DFT-PBEsol predicts that RbICl6 (R-3m) (remark: doubtful: two programs disagree under PBEsol) has a median optical transition energy E_med of 3.703 eV. DFT-PBEsol predicts that SrGe3Te4 (Pm) (on the lattice of BaGe3Te4) has a median optical transition energy E_med of 1.822 eV. mTASK gives C5N4 (R3c) (+3% biaxial strain in the (11-20) plane) a median optical transition energy E_med of 9.816 eV. DFT-r2SCAN gives GeO (P4/nmm) a median optical transition energy E_med of 5.553 eV. DFT-PBEsol gives Cd4Hf3SnO12 (P-1) (under uniaxial strain of +3% in the [001] direction, other dimensions fixed) a median optical transition energy E_med of 7.096 eV, an E_strain of 9.587 meV per atom and an axial stress under uniaxial loading (tensile positive) of 8.437 GPa. HLE17 predicts that HfZrSi2C4 (P3m1) has a median optical transition energy E_med of 4.291 eV. Hartree-Fock predicts that PbHg2Zn3Se6 (Pmm2) (using the CdHg2Zn3Se6 cell parameters) has a median optical transition energy E_med of 11.13 eV. TASK gives ordered Ba0.5Sr0.5O2 (C2/m) (under 16 GPa) a median optical transition energy E_med of 12.62 eV. r2SCAN+D3(BJ) predicts that SiSSe (P2_1/c) (uniaxial [001] strain of +2%) has a median optical transition energy E_med of 6.849 eV, an E_strain of 1.614 meV per atom and an axial stress under uniaxial loading (tensile positive) of 1.083 GPa. r2SCAN+D3(BJ) gives P (Pa-3) a median optical transition energy E_med of 3.979 eV. DFT-PBEsol gives 8H-SiC ([11-20], [1-100] shear strain component = +1.8%) a median optical transition energy E_med of 7.174 eV, an E_strain of 1.973 meV per atom and a shearing stress of 3.368 GPa. LAK predicts that Li3AsO4 (P-43n) (-1.5% equibiaxial strain in (001)) has a median optical transition energy E_med of 11.49 eV. DFT (LDA) gives ordered In0.5Ga0.25Al0.25N (Amm2) a median optical transition energy E_med of 5.880 eV. RS-DDH predicts that LaYO3 (Pm-3m) (remark: doubtful: the result may have an error that comes from the set-up or the analysis) has a median optical transition energy E_med of 7.794 eV. DFT-r2SCAN gives Cs2AlH4F (P4/mmm) a median optical transition energy E_med of 9.510 eV. optB86b-vdW gives Rb3CoH6 (Fm-3m) (+2.4% equibiaxial strain in (111)) a median optical transition energy E_med of 5.966 eV, an E_strain of 2.403 meV per atom and an average in-plane stress (σ_xx + σ_yy)/2 (tensile > 0) of 1.147 GPa. DFT-r2SCAN gives HfSi3C4 (Amm2) (Pm configuration) a median optical transition energy E_med of 5.955 eV and an energy relative to the ordered Amm2 structure of 0.000 meV per atom. TPSS gives MgPb3S2SeTe (I4mm) (+1.6% uniaxial strain along [110]) a median optical transition energy E_med of 2.942 eV, an E_strain of 1.211 meV per atom and an axial stress under uniaxial loading (tensile positive) of 0.860 GPa. DFT-PBEsol gives Li3AgLu4Te8 (P-3m1) a median optical transition energy E_med of 3.502 eV. r2SCAN+rVV10 gives Cr2MoS2Se4 (P3m1) a median optical transition energy E_med of 3.053 eV. DFT-PBEsol predicts that Pb4GeS5 (I4) (-2.4% equibiaxial strain in (001)) has a median optical transition energy E_med of 2.385 eV, an E_strain of 15.32 meV per atom and an average in-plane stress (σ_xx + σ_yy)/2 (tensile > 0) of -4.227 GPa. TASK predicts that Ga2Al4P5As (P3m1) (-4.5% biaxial strain in the (0001) plane) has a median optical transition energy E_med of 6.043 eV. DFT-PBEsol gives SrPbGeSe4 (Ama2) ([100], [010] shear strain component = +3.6%) a median optical transition energy E_med of 3.776 eV, an E_strain of 1.337 meV per atom and a shearing stress of 0.458 GPa. DFT-PBEsol predicts that ordered ZnSe0.125Te0.875 (Pmm2) ([100], [001] shear strain component = +3.6%) has a median optical transition energy E_med of 4.454 eV, an E_strain of 3.635 meV per atom and a shearing stress of 1.199 GPa. DFT-PBEsol predicts that CaGa2Te4 (P-42m) has a median optical transition energy E_med of 3.925 eV. mTASK predicts that BaCdO2 (P4/nmm) has a median optical transition energy E_med of 9.274 eV. DFT-r2SCAN predicts that ordered Ba0.5Ca0.5Cd2As2 (Cmmm) has a median optical transition energy E_med of 2.879 eV. TASK predicts that LaSeO (Cmce) has a median optical transition energy E_med of 6.932 eV. rev-vdW-DF2 gives AuF3 (C2/m) (remark: doubtful: it relaxed to a cell whose proportions differ from the given one's by over 8%) a median optical transition energy E_med of 5.579 eV. SCAN+rVV10 gives CuCNSe (P6_3mc) (using the CuCNS cell parameters) a median optical transition energy E_med of 5.412 eV. mBJ predicts that Mg3BN3 (P4/mmm) (-2% equibiaxial strain in (001)) has a median optical transition energy E_med of 9.112 eV. DFT-PBEsol predicts that Mg2SiO4 (P-3m1) (uniaxial [1-100] strain of -0.75%) has a median optical transition energy E_med of 11.83 eV, an E_strain of 0.309 meV per atom and an axial stress under uniaxial loading (tensile positive) of -1.076 GPa.